Q: What does N12 give for hcp Ru [P6$_{3}$/mmc] (uniaxial strain ∥ [0001]: +3%) (remark: without LO-TO splitting)?
A: The highest Γ-point phonon frequency is 214 1/cm.